First-principles data

reaction Ti(CH3C(CH3)O)* → Ti* + CH3C(CH3)O* on Al-terminated γ-TiAl(110) by harmonic transition-state theory on rev-vdW-DF2 (remark: this method missed its lab check on barriers) → log10 of the forward rate coefficient in s⁻¹ at 200 °C -4.7, log10 of the forward rate coefficient in s⁻¹ at 300 °C -1.6, log10 of the forward rate coefficient in s⁻¹ at 400 °C 0.6, log₁₀(k_−1/s⁻¹), reverse step, per site with θ = 1 for each reacting adsorbate, T = 300 °C 4.8
gaseous SnH2 by PBE0-D3(BJ) → interatomic distance between the central tin atom and the hydrogen atom of the ligand 1.774 Å, q_IAO of the central Sn 0.32 e, q(Sn) of the central atom from Bader analysis 0.84 e
BH2OC(CH3)(CHC(CH3)(O)) adsorbed on Ir(211) by detailed balance with unit sticking on r2SCAN+rVV10//rev-vdW-DF2 (remark: the same calculation in rev-vdW-DF2 missed its lab check on binding energies; a bond is so stretched that an adsorbate may be little more than its pieces; some starts fell apart, so it may be short-lived) → log10 k_des (s⁻¹) at 200 °C -16.5, log10 k_des (s⁻¹) at 300 °C -10.5, log10 k_des (s⁻¹) at 400 °C -6.3
gaseous B(nBu)Cl2 by PBE0-D3(BJ) → dipole moment 1.55 D, energy of the highest occupied molecular orbital -8.76 eV, theoretical HOMO-LUMO energy gap 7.52 eV, E_ZPE 338.9 kJ mol⁻¹, S° at T = 298 K 398 J/(mol K), harmonic IR peak position of the most intense band 941 cm-1
clean Rh(111), Cl atom (in Cl4Mo; bonded to Mo, and to 2 Rh of the surface; one of 2 alike) of the adsorbed product of the step MoCl5 → MoCl4* + Cl*, adsorbate coverage of 1.01 per nm² by PBEsol ΔSCF on r2SCAN+rVV10 geometries (remark: its lab check passed, but had no case like this; the product may have lower forms) → Cl 2p3/2 XPS peak position on a Fermi-referenced binding-energy scale calibrated with one measured line 198.69 eV
CH3CHCHC(CH3)O(ads) on RuAl(100) with Al termination by detailed balance with unit sticking on r2SCAN+rVV10//rev-vdW-DF2 (remark: the same calculation in rev-vdW-DF2 missed its lab check on binding energies) → log10 k_des (s⁻¹) at 200 °C -9.2, log10 k_des (s⁻¹) at 300 °C -4.3, log10 k_des (s⁻¹) at 400 °C -0.9
reaction Sc(CH3C(CH2)CH3)Cp2* → ScCp2* + CH3C(CH2)CH3* on Al/Sc-terminated Al3Sc(111) by r2SCAN+rVV10//rev-vdW-DF2 (remark: the same calculation in rev-vdW-DF2 missed its lab check; the path may rise further; only an estimate, as no saddle converged) → activation energy from the adsorbed reactant 0.04 eV
fragmentation Ta(NH3)I(a) → TaI(a) + NH3(a) on (10-11)-oriented ε-TaN with nitrogen termination by harmonic transition-state theory on optB88-vdW//rev-vdW-DF2 (remark: the same calculation in rev-vdW-DF2 missed its lab check on barriers) → log10 of the forward rate coefficient in s⁻¹ at 200 °C 5.2, log10 of the forward rate coefficient in s⁻¹ at 300 °C 6.4, log10 of the forward rate coefficient in s⁻¹ at 400 °C 7.3, log₁₀(k_−1/s⁻¹), reverse step, per site with θ = 1 for each reacting adsorbate, T = 300 °C 4.3